Simulation summary

When the mean spectrum of 64 random O atoms in amorphous 3:2:1 indium-gallium-zinc oxide (non-defective, convolved with a 1 eV broadening function, energies calibrated using the peak observed for ZnO) is calculated with r2SCAN with a full core hole (remark: such values missed their lab check; a learned potential made the glass), the onset of the O K-edge absorption (where the cross-section reaches 0.25 Mb) is 531.84 eV, the centroid of the O K-edge absorption (over 528 to 548 eV) is 538.50 eV and the peak energy of the O K-edge absorption (the only peak) is 534.0 eV.
When an O atom (neighbours Ga at 1.84 Å (which has 4 O), Ga at 1.88 Å (6 O), Ga at 1.98 Å (6 O)) in amorphous In-Ga-O with In:Ga = 1:5 (1 eV broadening applied, energies calibrated with the experimental ZnO peak, for defect-free quenched realization 3 after reorganising to a lower-energy structure) is calculated with r2SCAN with a full core hole (remark: such values missed their lab check; a learned potential made the glass), the onset of the O K-edge absorption (where the cross-section reaches 0.25 Mb) is 532.70 eV, the centroid of the O K-edge absorption (over 528 to 548 eV) is 539.23 eV, the peak energy of the O K-edge absorption (1st of 2 peaks) is 535.0 eV and the peak energy of the O K-edge absorption (2nd of 2 peaks) is 540.0 eV.
When the O atom (of those within 4 Å) whose 1s level changes most at an O vacancy (charge +2) in amorphous 2:3:1 indium-gallium-zinc oxide is calculated with r2SCAN with a full core hole (remark: such values missed their lab check; a learned potential made the glass; some sites include a lasting rearrangement of the glass), the onset of the O K-edge absorption (where the cross-section reaches 0.25 Mb, with 1 eV broadening, calibrated to ZnO's measured peak, mean over the 7 sites where it's bonded to 1 In and 2 Ga) is 532.41 eV, the onset of the O K-edge absorption (where the cross-section reaches 0.25 Mb, with 1 eV broadening, calibrated to ZnO's measured peak, mean over the 4 sites where it's bonded to 1 In, 2 Ga and 1 Zn) is 532.42 eV, the centroid of the O K-edge absorption (over 528 to 548 eV, with 1 eV broadening, calibrated to ZnO's measured peak, mean over 36 sites) is 538.44 eV, the centroid of the O K-edge absorption (over 528 to 548 eV, with 1 eV broadening, calibrated to ZnO's measured peak, lowest of 36 sites) is 537.75 eV, the centroid of the O K-edge absorption (over 528 to 548 eV, with 1 eV broadening, calibrated to ZnO's measured peak, highest of 36 sites) is 539.00 eV and the scatter (1σ) of the centroid of the O K-edge absorption (over 36 sites) is 0.26 eV.
We ran LAK with a full core hole on r2SCAN geometries on an O atom (neighbours Zn at 1.96 Å (which has 3 O), Zn at 2.00 Å (4 O), In at 2.16 Å (5 O), In at 2.20 Å (4 O); 2.58 Å from the defect) at an O vacancy (charge 0; the missing O was bonded to 2 In and 1 Zn; nearest metals In at 1.8 Å, Zn at 2.0 Å, In at 2.1 Å, In at 3.5 Å and Ga at 3.5 Å) in amorphous 4:2:3 indium-gallium-zinc oxide (spectral broadening 1 eV, measured ZnO peak used as the energy calibration standard) (remark: such values missed their lab check; a learned potential made the glass) and found that its onset of the O K-edge absorption (where the cross-section reaches 0.25 Mb) is 531.55 eV, its centroid of the O K-edge absorption (over 528 to 548 eV) is 538.47 eV, its peak energy of the O K-edge absorption (1st of 3 peaks) is 533.5 eV, its peak energy of the O K-edge absorption (2nd of 3 peaks) is 535.8 eV and its peak energy of the O K-edge absorption (3rd of 3 peaks) is 546.8 eV.
When the mean spectrum of 8 random O atoms in amorphous 2:1:3 indium-gallium-zinc oxide (pristine structure from quench run 5, 1 eV line broadening, absolute energy scale set by the measured peak of ZnO) is calculated with r2SCAN with a full core hole (remark: such values missed their lab check; a learned potential made the glass), the onset of the O K-edge absorption (where the cross-section reaches 0.25 Mb) is 532.12 eV, the centroid of the O K-edge absorption (over 528 to 548 eV) is 538.55 eV and the peak energy of the O K-edge absorption (the only peak) is 534.4 eV.
We ran r2SCAN with a full core hole on an O atom (of a hydroxyl; neighbours In at 2.17 Å (which has 6 O), In at 2.25 Å (6 O), In at 2.25 Å (5 O); H at 0.987 Å; 0.99 Å from the defect) at interstitial H (charge +1; as a hydroxyl; nearest metals In at 2.6 Å, In at 2.7 Å, In at 2.7 Å, In at 2.8 Å and In at 2.8 Å) in amorphous In-Zn-O with In:Zn = 5:1 (spectral broadening 1 eV, measured ZnO peak used as the energy calibration standard) (remark: such values missed their lab check; a learned potential made the glass) and found that its onset of the O K-edge absorption (where the cross-section reaches 0.25 Mb) is 533.73 eV, its centroid of the O K-edge absorption (over 528 to 548 eV) is 539.23 eV, its peak energy of the O K-edge absorption (1st of 2 peaks) is 537.2 eV and its peak energy of the O K-edge absorption (2nd of 2 peaks) is 538.7 eV.
When an O atom (neighbours Ga at 1.83 Å (which has 4 O), Ga at 1.87 Å (4 O), Zn at 1.93 Å (4 O)) in amorphous 1:2:1 indium-gallium-zinc oxide (pristine structure from quench run 7, 1 eV line broadening, absolute energy scale set by the measured peak of ZnO) is calculated with LAK with a full core hole on r2SCAN geometries (remark: such values missed their lab check; a learned potential made the glass), the onset of the O K-edge absorption (where the cross-section reaches 0.25 Mb) is 533.03 eV, the centroid of the O K-edge absorption (over 528 to 548 eV) is 538.58 eV, the peak energy of the O K-edge absorption (1st of 2 peaks) is 535.6 eV and the peak energy of the O K-edge absorption (2nd of 2 peaks) is 543.7 eV.
When the mean spectrum of 8 random O atoms in amorphous 2:1:2 indium-gallium-zinc oxide (pristine structure from quench run 5, 1 eV line broadening, absolute energy scale set by the measured peak of ZnO) is calculated with LAK with a full core hole on r2SCAN geometries (remark: such values missed their lab check; a learned potential made the glass), the onset of the O K-edge absorption (where the cross-section reaches 0.25 Mb) is 531.77 eV, the centroid of the O K-edge absorption (over 528 to 548 eV) is 538.44 eV and the peak energy of the O K-edge absorption (the only peak) is 534.0 eV.
When an O atom (neighbours Ga at 1.84 Å (which has 5 O), Ga at 1.85 Å (4 O), In at 2.15 Å (6 O)) in amorphous In-Ga-O with In:Ga = 1:2 (pristine structure from quench run 7, 1 eV line broadening, absolute energy scale set by the measured peak of ZnO) is calculated with r2SCAN with half a core hole (remark: such values missed their lab check; a learned potential made the glass), the onset of the O K-edge absorption (where the cross-section reaches 0.25 Mb) is 532.75 eV, the centroid of the O K-edge absorption (over 528 to 548 eV) is 539.06 eV, the peak energy of the O K-edge absorption (1st of 3 peaks) is 534.6 eV, the peak energy of the O K-edge absorption (2nd of 3 peaks) is 537.6 eV and the peak energy of the O K-edge absorption (3rd of 3 peaks) is 541.3 eV.
When an O atom (neighbours Zn at 1.96 Å (which has 4 O), Zn at 2.00 Å (5 O), In at 2.10 Å (5 O), In at 2.47 Å (6 O)) in amorphous In-Zn-O with In:Zn = 1:3 (pristine structure from quench run 7, 1 eV line broadening, absolute energy scale set by the measured peak of ZnO) is calculated with LAK with a full core hole on r2SCAN geometries (remark: such values missed their lab check; a learned potential made the glass), the onset of the O K-edge absorption (where the cross-section reaches 0.25 Mb) is 531.76 eV, the centroid of the O K-edge absorption (over 528 to 548 eV) is 538.24 eV, the peak energy of the O K-edge absorption (1st of 3 peaks) is 534.0 eV, the peak energy of the O K-edge absorption (2nd of 3 peaks) is 537.2 eV and the peak energy of the O K-edge absorption (3rd of 3 peaks) is 543.8 eV.
When an O atom (neighbours Zn at 1.87 Å (which has 4 O), Zn at 1.99 Å (4 O), Zn at 2.00 Å (4 O), Zn at 2.28 Å (5 O)) in amorphous Ga-Zn oxide (Ga:Zn = 1:1) (defect-free, quenched sample 4, 1 eV broadening, energy scale calibrated to ZnO's measured peak) is calculated with r2SCAN with a full core hole (remark: such values missed their lab check; a learned potential made the glass), the onset of the O K-edge absorption (where the cross-section reaches 0.25 Mb) is 531.77 eV, the centroid of the O K-edge absorption (over 528 to 548 eV) is 538.27 eV, the peak energy of the O K-edge absorption (1st of 2 peaks) is 533.8 eV and the peak energy of the O K-edge absorption (2nd of 2 peaks) is 535.9 eV.
We ran LAK with a full core hole on r2SCAN geometries on an O atom (neighbours Ga at 1.82 Å (which has 4 O), Ga at 1.85 Å (4 O), Zn at 2.22 Å (5 O)) in amorphous In-Ga-Zn oxide (In:Ga:Zn = 1:4:1) (defect-free, quenched sample 5, 1 eV broadening, energy scale calibrated to ZnO's measured peak) (remark: such values missed their lab check; a learned potential made the glass) and found that its onset of the O K-edge absorption (where the cross-section reaches 0.25 Mb) is 532.40 eV, its centroid of the O K-edge absorption (over 528 to 548 eV) is 538.10 eV, its peak energy of the O K-edge absorption (1st of 3 peaks) is 533.9 eV, its peak energy of the O K-edge absorption (2nd of 3 peaks) is 535.5 eV and its peak energy of the O K-edge absorption (3rd of 3 peaks) is 539.8 eV.